Computed values

β-ZnP2 [P21/c, #14], point defect Ge_{P}, site 4e at 0.08 0.74 0.89; hybrid DFT (HSE06); emission FWHM at 300 K for hole capture in charge state -1: 0.24 eV
(110) B2 VRu surface, outermost layer VRu, subsurface VRu; DFT (r2SCAN); magnetic moment within the atomic spheres of the uppermost V atoms: 1.53 μ_B
Li2W2O7 [P-1], Cl on O's site, site 2i at 0.08 0.71 0.87; r2SCAN with HSE06 band edges; charge-state transition level (1+/0) referenced to the VBM: 3.60 eV; charge-state transition level (1+/0) under the CBM: 1.51 eV
(001) Sr5Si3 surface [I4/mcm, #140], outermost layer a half-occupied layer of Si, subsurface 2 Sr; DFT (r2SCAN); shift of the outer Si atoms toward the vacuum, relative to the slab midplane: -0.75 Å
Mg4ZnSe5 [R3m, #160], point defect Se_{i}, in the growth that favours it most; r2SCAN+rVV10 with HSE06 band edges (remark: further charges may be stable); formation energy E_f of the defect with charge +2 for a Fermi level at the top of the valence band: 0.92 eV; formation energy E_f of the defect with charge +1 for a Fermi level at the top of the valence band: 1.29 eV; formation energy E_f of the defect with charge 0 for a Fermi level at the top of the valence band: 1.62 eV; formation energy E_f of the defect with charge -1 for a Fermi level at the top of the valence band: 4.37 eV; formation energy E_f of the defect with charge -2 for a Fermi level at the top of the valence band: 7.26 eV
Mg2VN3 [Cmc21, #36], point defect Si_{V}; hybrid DFT (HSE06); charge-state transition level (0/1−) referenced to the VBM: 0.67 eV; charge-state transition level (0/1−) under the CBM: 2.39 eV
(100) HfNi5 surface [F-43m, #216], outermost layer Ni, subsurface 2 Ni and, on the other side, outermost layer 2 Ni, subsurface Hf; DFT (r2SCAN); average surface energy of the two slab faces: 2.47 J/m^2; average isotropic surface stress (positive = tensile): 1.9 N/m
Ga8SbAs7 [F-43m, #216], point defect Va_{Ga}, site 16e at 0.13 0.13 0.13; r2SCAN with HSE06 band edges; number of unpaired electrons in the +1 charge state: 0.00; number of unpaired electrons in the -1 charge state: 0.00; number of unpaired electrons in the -2 charge state: 1
Bi2GeO5 [Cmc21], N on O's site, site 4a at 0 0.42 0.77, in the growth that favours it most; r2SCAN with HSE06 band edges; formation energy E_f of the defect with charge +1 for a Fermi level at the top of the valence band: 2.42 eV; formation energy E_f of the defect with charge 0 for a Fermi level at the top of the valence band: 3.11 eV; formation energy E_f of the defect with charge -1 for a Fermi level at the top of the valence band: 4.41 eV
Zr5Si2Te [I4/mcm], (001) surface, ending in half a plane of Te over 2 Zr; DFT (r2SCAN); shift of the outer Te atoms toward the vacuum, relative to the slab midplane: -0.12 Å
(121) La3VO5(OH)3 surface [P21/m, #11], outermost layer H (out of VO2H), subsurface O (out of O2H), OH (out of O2H), 4 O, VO2 (out of VO2H) and 3 La; r2SCAN+U; shift of the outer H atoms toward the vacuum, relative to the slab midplane: -0.65 Å
(111) Sr2CrNbO6 surface [Fm-3m, #225], outermost layer a half-occupied layer of Cr, subsurface SrO3, from the bulk band edges; r2SCAN+U; conduction band minimum below the vacuum level: 1.91 eV
Ca4GeN4 [P21/c], Sb on Ge's site, in the growth that favours it most; r2SCAN with HSE06 band edges (remark: further charges may be stable); defect formation energy E^f for a mid-gap Fermi level: 2.66 eV
(001) BaAl2Si2 surface [Pnma, #62], outermost layer Ba, subsurface Si; DFT (r2SCAN); direction-averaged surface stress (tensile positive): 0.1 N/m
(01-18) HgCdTe2 surface [R3m, #160], outermost layer CdTe (out of HgCdTe2), subsurface HgCdTe2, from the bulk band edges; hybrid DFT (HSE06); E_vac − E_VBM: 5.66 eV
scheelite-type ZrGeO4, point defect Nb_{Zr}; r2SCAN with HSE06 band edges; ZPL energy for hole capture by the 0 charge state: 3.60 eV; Franck-Condon shift dFC for capture of a hole by a center of charge 0: 0.84 eV; average vibrational quantum for hole capture by a center of charge 0: 73 meV; lower-bound Huang-Rhys factor for capture of a hole by the defect with charge 0: 11.4; classical NMP hole-capture barrier (initial charge state 0): 2.28 eV; luminescence band maximum for radiative capture of a hole by the defect with charge 0: 2.76 eV
Cu2BeSiSe4 [I-42m], Be on Si's site; r2SCAN with HSE06 band edges (remark: further charges may be stable); charge-state transition level (0/1−) referenced to the VBM: 0.12 eV; charge-state transition level (0/1−) under the CBM: 1.58 eV; charge-state transition level (1−/2−) referenced to the VBM: 0.50 eV; charge-state transition level (1−/2−) under the CBM: 1.21 eV
SrBi2Ta2O9 [Cmc21, #36]; r2SCAN+rVV10; calculated minimum direct band gap with spin-orbit coupling: 2.44 eV [experiment: band gap 3.94 eV (photoconductivity)]
BaZr4(PO4)6 [R-3, #148], point defect Cl_{O}, site 18f at 0.07 0.22 0.7; r2SCAN with HSE06 band edges; ZPL energy for hole capture by the -1 charge state: 3.86 eV; Franck-Condon shift dFC for capture of a hole by a center of charge -1: 1.65 eV; average vibrational quantum for hole capture by a center of charge -1: 81 meV; lower-bound Huang-Rhys factor for capture of a hole by the defect with charge -1: 20.4; classical NMP hole-capture barrier (initial charge state -1): 0.75 eV; luminescence band maximum for radiative capture of a hole by the defect with charge -1: 2.22 eV
Rb2Hg3S4 [Ibam, #72], point defect Va_{S}; DD-RSH-CAM; charge-state transition level (2+/0) referenced to the VBM: 1.54 eV; charge-state transition level (2+/0) under the CBM: 1.86 eV
MoB [I41/amd], (001) surface, ending in B over Mo; DFT (r2SCAN); work function φ: 4.59 eV
Ba3In2O6 [I4/mmm, #139], O vacancy migration, ion charge: -2, path: the easiest; r2SCAN on a learned potential's paths; diffusion barrier: 0.60 eV
Ca2SiSe4 [Pnma, #62], point defect Br_{Se}, site 4c at 0.41 0.25 0.25; hybrid DFT (HSE06); charge-state transition level (1+/0) referenced to the VBM: 2.41 eV; charge-state transition level (1+/0) under the CBM: 1.04 eV; charge-state transition level (0/1−) referenced to the VBM: 2.73 eV; charge-state transition level (0/1−) under the CBM: 0.72 eV
LaCrSe3 [Pnma], (001) surface, ending in Se over La; DFT (r2SCAN); shift of the outer Se atoms toward the vacuum, relative to the slab midplane: 0.08 Å